[HSE06 ΔSCF on r²SCAN+rVV10 geometries] fluorinated monoclinic HfO2(-111), with 18.3 F per nm², surface Hf atom (bonded to 4 F and 4 O; 2.2 Å below the adsorbate-free surface's top heavy atom) beside intact adsorbed NH3, coverage 0.76 per nm² (remark: its lab check passed, but had no case like this; the surface is metastable, as it has a lower form; a bond of the surface opens; less sure for a transition metal in a compound): XPS chemical shift of Hf 4f7/2 from the substrate component = 1.10 eV